Calculated properties

amorphous phase of La2O3, reaction La-O + HF → La-F + H-O of one molecule with one La-O bond, at one 2.36 Å bond picked for a low transition state, with the attacked La bonded to 6 O, and the leaving O to 3 La at angles of 106° and 106° to the bond by PBE0-D3(BJ) on r²SCAN+rVV10 geometries (remark: a learned potential made the glass; the molecule falls apart with no barrier; the attacked bond doesn't fully break) → theoretical zone-centre energy gap of the cell at the product geometry 5.57 eV
pseudomorphic V film on Nb(110), 1 monolayer by r²SCAN+rVV10 → workfunction 3.61 eV, shortest distance between the first layer and substrate Nb atoms 2.62 angstrom, atoms-in-molecules (AIM) charge per atom of the first layer 0.07 e, surface-layer spin moment per atom, magnitude, from Hirshfeld analysis 2.28 μB, top-layer d-band center, εd − EF 0.67 eV
CH3NH(ads) → CH3(ads) + NH(ads) on NiSi2(111) with Si termination by rev-vdW-DF2 (remark: this method missed its lab check) → activation barrier relative to the adsorbed reactant 2.58 eV
bilayer α-In2Se3 with AbBcA BaCcB stacking (tetrahedral sides facing away from each other), sites lettered from the bottom, anions in capitals, in an applied vertical field D/ε0, positive upward, atoms held fixed, steps are vacuum above minus below, without the applied field's own drop by LDA (remark: not checked against measurements) → potential step under an external out-of-plane electric field of 2 V/nm 3478.0 mV